First-principles data

Formula, Space group, Case, Method, Remark, Result
In2GeS4, "Pnma, orthorhombic", indium-on-germanium antisite defect, DFT-HSE06, -, trap level Et − Ev (+1/0) 0.57 eV; trap depth Ec − Et (+1/0) 0.72 eV; trap level Et − Ev (0/−1) 0.94 eV; trap depth Ec − Et (0/−1) 0.35 eV
Sr2MgH6, P-3m1, "(01-11) surface, ending in 2 H over H, from the bulk band edges", DFT-HSE06, -, ionization potential 5.4 eV
Ba4InIr3O12, C2/m, "(20-1) surface, ending in half a plane of In over Ba", DFT-r2SCAN, -, γ_surf 0.8 J m⁻²
zinc-blende GaAs, F-43m, Cu on Ga's site next to Te on As's site, DFT-HSE06, shallow levels aren't counted, upper limit of the stable charge-state range 0 e; lowest stable q -1 e
Cu3GaAl2Se6, "C2, monoclinic", "magnesium at the copper position, 4c (0.17, 0.75, 0.83)", DFT-HSE06, -, trap level Et − Ev (+1/0) 1.89 eV; trap depth Ec − Et (+1/0) 0.02 eV
ZnMn2F6, "P42/mnm, tetragonal", "(1 0 0) surface, terminated by 3 F, with ZnMn2 beneath, from the bulk band edges", DFT-HSE06, -, EA 3.5 eV
copper(II) thiocyanate (Cu(SCN)2), "P-1, triclinic", "(1 0 0) surface, S-terminated, with C beneath", r2SCAN+rVV10, -, half the trace of the surface stress tensor (tensile positive) 0.1 N/m
Zn2Si2As3P, "C2, monoclinic", "(1 0 0) surface, terminated by half a plane of As, with ZnSi beneath, from the bulk band edges", DFT-r2SCAN, -, ionization potential 5.5 eV
germanium monosulfide (GeS), "Pmma, orthorhombic", -, r2SCAN+rVV10, -, energy per unit area required to peel a layer from the bulk 9.5 meV Å⁻²; E_exf 33 meV atom⁻¹; exfoliation energy for a more favorable stacking order 15.4 meV Å⁻²; ionization potential (IP) of the isolated layer 5.23 eV
Mg2CdZn2Te5, "I-4m2, tetragonal", "(0 0 1) surface, terminated by half a plane of Cd, with Te beneath", r2SCAN+rVV10, -, half the trace of the surface stress tensor (tensile positive) 0.0 N/m
indium gallium zinc oxide (ZnInGaO4), "R3m, rhombohedral", bismuth at the zinc position, DD-RSH-CAM, further charges may be stable, full width at half maximum of the emission band at 300 K for electron capture at charge +2 0.61 eV
V6Ni16Si7, "Fm-3m, cubic", "(1 0 0) surface, terminated by 4 Si, with V beneath", DFT-r2SCAN, -, work function 4.8 eV